Simulation summary

crystal; space group; case; theory; remark; net reaction energy per atom removed [eV]
adsorbate-free m-ZrO2(-111); -; reaction Zr* + 4 CH3OH(g) → Zr vacancy holding 4 H + Zr(OCH3)4(g) at a top Zr atom (originally bonded to 6 O), periodic surface cell, 1.33 nm² in area; RPBE//r2SCAN+rVV10; r2SCAN+rVV10 missed its lab check on which materials etch; -0.65
bulk MgO; Fm-3m; etch reaction MgO(s) + 2 HCl(g) + N2H4(g) → MgCl2(N2H4)(g) + H2O(g); ωB97M-V//r2SCAN+rVV10; only r2SCAN+rVV10 has a lab check's verdict; 0.13
LaCl3(10-10) slab; -; reaction La* + 3 Cl* + 2 PEt3(g) → La vacancy + LaCl3(PEt3)2(g) at a top La atom (originally bonded to 8 Cl), periodic surface cell, 1.96 nm² in area; HSE06-D3(BJ)//r2SCAN+rVV10; not checked against measurements; 2.53
bare CuO(111) surface; -; reaction Cu* + 2 HCl(g) + 2 PMe3(g) → Cu vacancy holding 2 H + CuCl2(PMe3)2(g) at a top Cu atom (originally bonded to 3 O), periodic surface cell, 1.39 nm² in area; r2SCAN+rVV10; "not checked against measurements; another spin state is close in energy; r2SCAN+rVV10 distorts this crystal's cell"; -3.30
alpha-AlF3(11-20); -; reaction Al* + 3 F* + SiBr4(g) → Al vacancy + AlF2Br(g) + SiFBr3(g) at a top Al atom (originally bonded to 5 F), periodic surface cell, 1.39 nm² in area; rev-vdW-DF2//r2SCAN+rVV10; r2SCAN+rVV10 missed its lab check on which materials etch; 3.29
MgCl2(10-14); -; reaction Mg* + 2 Cl* + 2 CNCH3(g) → Mg vacancy + MgCl2(CNCH3)2(g) at a top Mg atom (originally bonded to 5 Cl), 1.56 nm² cell; r2SCAN+rVV10; not checked against measurements; 1.44
chlorinated m-HfO2(-111) with 9.2 Cl/nm²; -; reaction Hf* + 4 Cl* + 3 Htfac(g) → Hf vacancy + HfCl(tfac)3(g) + 3 HCl(g) (tfac = trifluoroacetylacetonate) at a top Hf atom (originally bonded to 4 O and 3 Cl), periodic surface cell, 1.31 nm² in area; HSE06-D3(BJ)//r2SCAN+rVV10; "r2SCAN+rVV10 missed its lab check on which materials etch; includes the strain of a crowded layer; may include a rearrangement of the surface"; 1.15
bulk CaO; Fm-3m; etch reaction CaO(s) + 2 HCl(g) + pyridine(g) → CaCl2(py)(g) + H2O(g) (py = pyridine); HSE06-D3(BJ)//r2SCAN+rVV10; only r2SCAN+rVV10 has a lab check's verdict; -0.24
GaF3 (01-12) with one GaF3 unit added; -; reaction Ga* + 3 F* + Zn(C2H5)2(g) → GaF2(C2H5)(g) + ZnF(C2H5)(g) at the added Ga atom (originally bonded to 6 F), periodic surface cell, 2.01 nm² in area; rev-vdW-DF2//r2SCAN+rVV10; r2SCAN+rVV10 missed its lab check on which materials etch; 1.38
bulk solid phase of ScF3; Pm-3m; etch reaction ScF3(s) + N2H4(g) → ScF3(N2H4)(g); rev-vdW-DF2//r2SCAN+rVV10; only r2SCAN+rVV10 has a lab check's verdict; 1.82
bulk solid phase of SnF4; I4/mmm; etch reaction SnF4(s) + 4 CH3OH(g) → Sn(OCH3)4(g) + 4 HF(g); rev-vdW-DF2//r2SCAN+rVV10; only r2SCAN+rVV10 has a lab check's verdict; 2.57
HfF4(-111) slab; -; reaction Hf* + 4 F* + 3 Si(CH3)3(OCH3)(g) → Hf vacancy + HfF(OCH3)3(g) + 3 SiF(CH3)3(g) at a top Hf atom (originally bonded to 6 F), periodic surface cell, 1.78 nm² in area; rev-vdW-DF2//r2SCAN+rVV10; r2SCAN+rVV10 missed its lab check on which materials etch; 2.07
bulk SrF2; Fm-3m; etch reaction SrF2(s) + 2 HI(g) → SrI2(g) + 2 HF(g); r2SCAN+rVV10; -; 3.84
CuBr(110) slab; -; reaction Cu* + Br* + 2 pyridine(g) → Cu vacancy + CuBr(py)2(g) (py = pyridine) at a top Cu atom (originally bonded to 3 Br), periodic surface cell, 1.78 nm² in area; RPBE//r2SCAN+rVV10; "not checked against measurements; the whole slab distorted, so it may not be the real surface"; -0.21
bulk solid phase of CaF2; Fm-3m; etch reaction CaF2(s) + 2 H2(g) → CaH2(g) + 2 HF(g); HSE06-D3(BJ)//r2SCAN+rVV10; only r2SCAN+rVV10 has a lab check's verdict; 8.88
CoCl2(10-14) with one added CoCl2 unit; -; reaction Co* + 2 Cl* + DME(g) → CoCl2(DME)(g) (DME = 1,2-dimethoxyethane) at the added Co atom (originally bonded to 4 Cl), 1.49 nm² cell; rev-vdW-DF2//r2SCAN+rVV10; not checked against measurements; 0.06